crystal, space group, method, mean distance from S to its 6 nearest neighbours [Å]
Pb2SnSTe2, Cm, DFT (r2SCAN), 3.111
Pb4Sn2Se4TeS, #38, DFT-PBEsol, 3.021
Pb4SnS5, #12, DFT-PBEsol, 2.935
Li3Ga2AlSO5, #1, DFT-PBEsol, 2.391